DFT-HSE06 predicts that As on N's site next to Ca on Ga's site in wurtzite GaN in P63mc (charge 0, spin 1/2, about C3v symmetry, nucleus: Ga with 3 N at 1.91 to 1.95 Å and 1 As at 2.28 Å, 2.28 Å from the atom with the most spin, mean of 3 alike) has a ⁶⁹Ga quadrupole coupling constant of 20.2 MHz, an EFG asymmetry parameter η of 0.64, a Voronoi spin population of the atom of 0.009 electrons, an integrated s spin density inside the atomic PAW sphere of -0.003 electrons, a p contribution to the site's PAW-sphere spin magnetisation of -0.002 electrons and a N_d↑ − N_d↓ in the atom's PAW sphere of 0.006 electrons.